Calculated properties

AlHf2 (I4/mcm), r2SCAN structure
functional: r2SCAN + Boltzmann transport with a constant mean free path
remark: not checked against measurements
orbital contribution to the transverse MR ratio (3-axis avg., B·λ = 100 T·nm): 2.1 %
orbital contribution to the transverse MR ratio (3-axis avg., B·λ = 1000 T·nm): 43 %
orbital magnetoresistance with field parallel to current (average of three axes, B times mean free path = 100 T nm): 1.1 %
orbital magnetoresistance with field parallel to current (average of three axes, B times mean free path = 1000 T nm): 18 %

Pu2C3-type C3La2, r2SCAN structure
functional: HSE06 + Boltzmann transport with a constant mean free path
remark: not checked against measurements
orbital contribution to the transverse MR ratio (3-axis avg., B·λ = 100 T·nm): 3.3 %
orbital contribution to the transverse MR ratio (3-axis avg., B·λ = 1000 T·nm): 89 %
orbital magnetoresistance with field parallel to current (average of three axes, B times mean free path = 100 T nm): 1.4 %
orbital magnetoresistance with field parallel to current (average of three axes, B times mean free path = 1000 T nm): 15 %

LiLuSn (P63mc), r2SCAN structure
functional: LAK + Boltzmann transport with a constant mean free path
remark: not checked against measurements
orbital contribution to the transverse MR ratio (3-axis avg., B·λ = 100 T·nm): 12 %
orbital contribution to the transverse MR ratio (3-axis avg., B·λ = 1000 T·nm): 270 %
orbital magnetoresistance with field parallel to current (average of three axes, B times mean free path = 100 T nm): 5.4 %
orbital magnetoresistance with field parallel to current (average of three axes, B times mean free path = 1000 T nm): 54 %

C40 Si2V (P6222), r2SCAN structure
functional: PBEsol + Boltzmann transport with a constant mean free path
remark: not checked against measurements
orbital contribution to the transverse MR ratio (3-axis avg., B·λ = 100 T·nm): 0.84 %
orbital contribution to the transverse MR ratio (3-axis avg., B·λ = 1000 T·nm): 34 %
orbital magnetoresistance with field parallel to current (average of three axes, B times mean free path = 100 T nm): 0.47 %
orbital magnetoresistance with field parallel to current (average of three axes, B times mean free path = 1000 T nm): 19 %

B2 MgAu (Pm-3m), r2SCAN structure
functional: r2SCAN + spin-orbit coupling + Boltzmann transport with a constant mean free path
remark: not checked against measurements
orbital contribution to the transverse MR ratio (3-axis avg., B·λ = 100 T·nm): 0.54 %
orbital contribution to the transverse MR ratio (3-axis avg., B·λ = 1000 T·nm): 19 %
orbital magnetoresistance with field parallel to current (average of three axes, B times mean free path = 100 T nm): 0.13 %
orbital magnetoresistance with field parallel to current (average of three axes, B times mean free path = 1000 T nm): 5.1 %

AgCu4Zr (F-43m), r2SCAN structure
functional: r2SCAN + spin-orbit coupling + Boltzmann transport with a constant mean free path
remark: not checked against measurements
orbital contribution to the transverse MR ratio (3-axis avg., B·λ = 100 T·nm): 0.80 %
orbital contribution to the transverse MR ratio (3-axis avg., B·λ = 1000 T·nm): 29 %
orbital magnetoresistance with field parallel to current (average of three axes, B times mean free path = 100 T nm): 0.47 %
orbital magnetoresistance with field parallel to current (average of three axes, B times mean free path = 1000 T nm): 10 %

PbTaS2 (P63/mmc), r2SCAN structure
functional: r2SCAN + spin-orbit coupling + Boltzmann transport with a constant mean free path
remark: not checked against measurements
orbital contribution to the transverse MR ratio (3-axis avg., B·λ = 100 T·nm): 2.8 %
orbital contribution to the transverse MR ratio (3-axis avg., B·λ = 1000 T·nm): 47 %
orbital magnetoresistance with field parallel to current (average of three axes, B times mean free path = 100 T nm): 0.10 %
orbital magnetoresistance with field parallel to current (average of three axes, B times mean free path = 1000 T nm): 0.90 %

Fe2P-type GePt2 (P-62m), r2SCAN structure
functional: r2SCAN + spin-orbit coupling + Boltzmann transport with a constant mean free path
remark: not checked against measurements
orbital contribution to the transverse MR ratio (3-axis avg., B·λ = 100 T·nm): 1.5 %
orbital contribution to the transverse MR ratio (3-axis avg., B·λ = 1000 T·nm): 49 %
orbital magnetoresistance with field parallel to current (average of three axes, B times mean free path = 100 T nm): 0.45 %
orbital magnetoresistance with field parallel to current (average of three axes, B times mean free path = 1000 T nm): 12 %

FKNb4O5 (P4/mmm), r2SCAN structure
functional: r2SCAN + Boltzmann transport with a constant mean free path
remark: not checked against measurements
orbital contribution to the transverse MR ratio (3-axis avg., B·λ = 100 T·nm): 0.59 %
orbital contribution to the transverse MR ratio (3-axis avg., B·λ = 1000 T·nm): 33 %
orbital magnetoresistance with field parallel to current (average of three axes, B times mean free path = 100 T nm): 0.049 %
orbital magnetoresistance with field parallel to current (average of three axes, B times mean free path = 1000 T nm): 0.96 %

TaRhTe4 (Pmn21), r2SCAN structure, axes a < b < c
functional: r2SCAN + Boltzmann transport with a constant mean free path
remark: not checked against measurements; without dispersion, so weakly bound layers or chains may lie too far apart; its Fermi surface is small, so slight doping could change this greatly
orbital contribution to the transverse MR ratio (3-axis avg., B·λ = 100 T·nm): 4.5 %
orbital contribution to the transverse MR ratio (3-axis avg., B·λ = 1000 T·nm): 180 %
orbital magnetoresistance with field parallel to current (average of three axes, B times mean free path = 100 T nm): 0.99 %
orbital magnetoresistance with field parallel to current (average of three axes, B times mean free path = 1000 T nm): 7.0 %

Ta2PdSe6 (C2/m), r2SCAN structure, axes b < c < a
functional: r2SCAN + spin-orbit coupling + Boltzmann transport with a constant mean free path
remark: not checked against measurements; without dispersion, so weakly bound layers or chains may lie too far apart
orbital contribution to the transverse MR ratio (3-axis avg., B·λ = 100 T·nm): 3.0 %
orbital contribution to the transverse MR ratio (3-axis avg., B·λ = 1000 T·nm): 71 %
orbital magnetoresistance with field parallel to current (average of three axes, B times mean free path = 100 T nm): 3.5 %
orbital magnetoresistance with field parallel to current (average of three axes, B times mean free path = 1000 T nm): 73 %

Au2Bi (Fd-3m), r2SCAN structure
functional: HSE06 + Boltzmann transport with a constant mean free path
remark: not checked against measurements
orbital contribution to the transverse MR ratio (3-axis avg., B·λ = 100 T·nm): 2.5 %
orbital contribution to the transverse MR ratio (3-axis avg., B·λ = 1000 T·nm): 68 %
orbital magnetoresistance with field parallel to current (average of three axes, B times mean free path = 100 T nm): 1.1 %
orbital magnetoresistance with field parallel to current (average of three axes, B times mean free path = 1000 T nm): 11 %

Ge3LaTi (P63/mmc), r2SCAN structure
functional: r2SCAN + Boltzmann transport with a constant mean free path
remark: not checked against measurements
orbital contribution to the transverse MR ratio (3-axis avg., B·λ = 100 T·nm): 2.3 %
orbital contribution to the transverse MR ratio (3-axis avg., B·λ = 1000 T·nm): 42 %
orbital magnetoresistance with field parallel to current (average of three axes, B times mean free path = 100 T nm): 1.4 %
orbital magnetoresistance with field parallel to current (average of three axes, B times mean free path = 1000 T nm): 20 %

NiScSi3 (Cmmm), r2SCAN structure, axes c < a < b
functional: LAK + Boltzmann transport with a constant mean free path
remark: not checked against measurements
orbital contribution to the transverse MR ratio (3-axis avg., B·λ = 100 T·nm): 2.4 %
orbital contribution to the transverse MR ratio (3-axis avg., B·λ = 1000 T·nm): 57 %
orbital magnetoresistance with field parallel to current (average of three axes, B times mean free path = 100 T nm): 0.90 %
orbital magnetoresistance with field parallel to current (average of three axes, B times mean free path = 1000 T nm): 17 %

MAX-phase CGaV2, r2SCAN structure
functional: LAK + Boltzmann transport with a constant mean free path
remark: not checked against measurements
orbital contribution to the transverse MR ratio (3-axis avg., B·λ = 100 T·nm): 0.98 %
orbital contribution to the transverse MR ratio (3-axis avg., B·λ = 1000 T·nm): 25 %
orbital magnetoresistance with field parallel to current (average of three axes, B times mean free path = 100 T nm): 0.47 %
orbital magnetoresistance with field parallel to current (average of three axes, B times mean free path = 1000 T nm): 11 %

BaPbZn (P63/mmc), r2SCAN structure
functional: LAK + Boltzmann transport with a constant mean free path
remark: not checked against measurements
orbital contribution to the transverse MR ratio (3-axis avg., B·λ = 100 T·nm): 3.4 %
orbital contribution to the transverse MR ratio (3-axis avg., B·λ = 1000 T·nm): 120 %
orbital magnetoresistance with field parallel to current (average of three axes, B times mean free path = 100 T nm): 0.38 %
orbital magnetoresistance with field parallel to current (average of three axes, B times mean free path = 1000 T nm): 4.2 %

Al2LaZn2 (I4/mmm), r2SCAN structure
functional: HSE06 + Boltzmann transport with a constant mean free path
remark: not checked against measurements
orbital contribution to the transverse MR ratio (3-axis avg., B·λ = 100 T·nm): 1.5 %
orbital contribution to the transverse MR ratio (3-axis avg., B·λ = 1000 T·nm): 42 %
orbital magnetoresistance with field parallel to current (average of three axes, B times mean free path = 100 T nm): 1.0 %
orbital magnetoresistance with field parallel to current (average of three axes, B times mean free path = 1000 T nm): 27 %

ZrTi2O (Cmmm), r2SCAN structure, axes c < a < b
functional: LAK + Boltzmann transport with a constant mean free path
remark: not checked against measurements
orbital contribution to the transverse MR ratio (3-axis avg., B·λ = 100 T·nm): 1.0 %
orbital contribution to the transverse MR ratio (3-axis avg., B·λ = 1000 T·nm): 29 %
orbital magnetoresistance with field parallel to current (average of three axes, B times mean free path = 100 T nm): 0.41 %
orbital magnetoresistance with field parallel to current (average of three axes, B times mean free path = 1000 T nm): 14 %

NaHg2 (P6/mmm), r2SCAN structure
functional: HSE06 + Boltzmann transport with a constant mean free path
remark: not checked against measurements; the lattice has imaginary phonons at 295 K in one or more functionals
orbital contribution to the transverse MR ratio (3-axis avg., B·λ = 100 T·nm): 1.1 %
orbital contribution to the transverse MR ratio (3-axis avg., B·λ = 1000 T·nm): 27 %
orbital magnetoresistance with field parallel to current (average of three axes, B times mean free path = 100 T nm): 0.35 %
orbital magnetoresistance with field parallel to current (average of three axes, B times mean free path = 1000 T nm): 8.0 %

PtGa (P213), r2SCAN structure
functional: PBEsol + Boltzmann transport with a constant mean free path
remark: not checked against measurements
orbital contribution to the transverse MR ratio (3-axis avg., B·λ = 100 T·nm): 1.7 %
orbital contribution to the transverse MR ratio (3-axis avg., B·λ = 1000 T·nm): 76 %
orbital magnetoresistance with field parallel to current (average of three axes, B times mean free path = 100 T nm): 0.37 %
orbital magnetoresistance with field parallel to current (average of three axes, B times mean free path = 1000 T nm): 9.0 %

O2Os (P42/mnm), r2SCAN structure
functional: HSE06 + Boltzmann transport with a constant mean free path
remark: not checked against measurements
orbital contribution to the transverse MR ratio (3-axis avg., B·λ = 100 T·nm): 1.0 %
orbital contribution to the transverse MR ratio (3-axis avg., B·λ = 1000 T·nm): 26 %
orbital magnetoresistance with field parallel to current (average of three axes, B times mean free path = 100 T nm): 0.93 %
orbital magnetoresistance with field parallel to current (average of three axes, B times mean free path = 1000 T nm): 15 %

Mg2Cu3Si (P63/mmc), r2SCAN structure
functional: r2SCAN + Boltzmann transport with a constant mean free path
remark: not checked against measurements
orbital contribution to the transverse MR ratio (3-axis avg., B·λ = 100 T·nm): 2.0 %
orbital contribution to the transverse MR ratio (3-axis avg., B·λ = 1000 T·nm): 48 %
orbital magnetoresistance with field parallel to current (average of three axes, B times mean free path = 100 T nm): 0.74 %
orbital magnetoresistance with field parallel to current (average of three axes, B times mean free path = 1000 T nm): 19 %

SrPd4B (Pnma), r2SCAN structure, axes b < a < c
functional: r2SCAN + Boltzmann transport with a constant mean free path
remark: not checked against measurements
orbital contribution to the transverse MR ratio (3-axis avg., B·λ = 100 T·nm): 3.5 %
orbital contribution to the transverse MR ratio (3-axis avg., B·λ = 1000 T·nm): 97 %
orbital magnetoresistance with field parallel to current (average of three axes, B times mean free path = 100 T nm): 2.0 %
orbital magnetoresistance with field parallel to current (average of three axes, B times mean free path = 1000 T nm): 41 %

B2 ScZn, r2SCAN structure
functional: HSE06 + Boltzmann transport with a constant mean free path
remark: not checked against measurements
orbital contribution to the transverse MR ratio (3-axis avg., B·λ = 100 T·nm): 0.81 %
orbital contribution to the transverse MR ratio (3-axis avg., B·λ = 1000 T·nm): 19 %
orbital magnetoresistance with field parallel to current (average of three axes, B times mean free path = 100 T nm): 0.17 %
orbital magnetoresistance with field parallel to current (average of three axes, B times mean free path = 1000 T nm): 3.1 %

TaNi2Te2 (Pnma), r2SCAN structure, axes b < a < c
functional: r2SCAN + Boltzmann transport with a constant mean free path
remark: not checked against measurements; without dispersion, so weakly bound layers or chains may lie too far apart
orbital contribution to the transverse MR ratio (3-axis avg., B·λ = 100 T·nm): 1.1 %
orbital contribution to the transverse MR ratio (3-axis avg., B·λ = 1000 T·nm): 48 %
orbital magnetoresistance with field parallel to current (average of three axes, B times mean free path = 100 T nm): 0.72 %
orbital magnetoresistance with field parallel to current (average of three axes, B times mean free path = 1000 T nm): 14 %

orthorhombic Cu3Ge, r2SCAN structure, axes a < c < b
functional: PBEsol + Boltzmann transport with a constant mean free path
remark: not checked against measurements
orbital contribution to the transverse MR ratio (3-axis avg., B·λ = 100 T·nm): 2.3 %
orbital contribution to the transverse MR ratio (3-axis avg., B·λ = 1000 T·nm): 43 %
orbital magnetoresistance with field parallel to current (average of three axes, B times mean free path = 100 T nm): 1.2 %
orbital magnetoresistance with field parallel to current (average of three axes, B times mean free path = 1000 T nm): 21 %

B2Ni7Y3 (P63/mmc), r2SCAN structure
functional: r2SCAN + Boltzmann transport with a constant mean free path
remark: not checked against measurements
orbital contribution to the transverse MR ratio (3-axis avg., B·λ = 100 T·nm): 3.7 %
orbital contribution to the transverse MR ratio (3-axis avg., B·λ = 1000 T·nm): 61 %
orbital magnetoresistance with field parallel to current (average of three axes, B times mean free path = 100 T nm): 1.8 %
orbital magnetoresistance with field parallel to current (average of three axes, B times mean free path = 1000 T nm): 24 %

Al4LuNi (Cmcm), r2SCAN structure, axes a < c < b
functional: HSE06 + Boltzmann transport with a constant mean free path
remark: not checked against measurements
orbital contribution to the transverse MR ratio (3-axis avg., B·λ = 100 T·nm): 2.6 %
orbital contribution to the transverse MR ratio (3-axis avg., B·λ = 1000 T·nm): 52 %
orbital magnetoresistance with field parallel to current (average of three axes, B times mean free path = 100 T nm): 1.8 %
orbital magnetoresistance with field parallel to current (average of three axes, B times mean free path = 1000 T nm): 27 %

PuNi3-type Ir3Y, r2SCAN structure
functional: PBEsol + Boltzmann transport with a constant mean free path
remark: not checked against measurements
orbital contribution to the transverse MR ratio (3-axis avg., B·λ = 100 T·nm): 3.4 %
orbital contribution to the transverse MR ratio (3-axis avg., B·λ = 1000 T·nm): 70 %
orbital magnetoresistance with field parallel to current (average of three axes, B times mean free path = 100 T nm): 1.7 %
orbital magnetoresistance with field parallel to current (average of three axes, B times mean free path = 1000 T nm): 26 %

SrHgSn (P63mc), r2SCAN structure
functional: r2SCAN + Boltzmann transport with a constant mean free path
remark: not checked against measurements; its Fermi surface is small, so slight doping could change this greatly
orbital contribution to the transverse MR ratio (3-axis avg., B·λ = 100 T·nm): 7.7 %
orbital contribution to the transverse MR ratio (3-axis avg., B·λ = 1000 T·nm): 200 %
orbital magnetoresistance with field parallel to current (average of three axes, B times mean free path = 100 T nm): 2.4 %
orbital magnetoresistance with field parallel to current (average of three axes, B times mean free path = 1000 T nm): 24 %

Heusler AlCu2Ti, r2SCAN structure
functional: r2SCAN + Boltzmann transport with a constant mean free path
remark: not checked against measurements
orbital contribution to the transverse MR ratio (3-axis avg., B·λ = 100 T·nm): 0.16 %
orbital contribution to the transverse MR ratio (3-axis avg., B·λ = 1000 T·nm): 9.3 %
orbital magnetoresistance with field parallel to current (average of three axes, B times mean free path = 100 T nm): 0.26 %
orbital magnetoresistance with field parallel to current (average of three axes, B times mean free path = 1000 T nm): 14 %

CaNi4Sn2 (I4/mcm), r2SCAN structure
functional: r2SCAN + Boltzmann transport with a constant mean free path
remark: not checked against measurements
orbital contribution to the transverse MR ratio (3-axis avg., B·λ = 100 T·nm): 3.5 %
orbital contribution to the transverse MR ratio (3-axis avg., B·λ = 1000 T·nm): 57 %
orbital magnetoresistance with field parallel to current (average of three axes, B times mean free path = 100 T nm): 1.6 %
orbital magnetoresistance with field parallel to current (average of three axes, B times mean free path = 1000 T nm): 26 %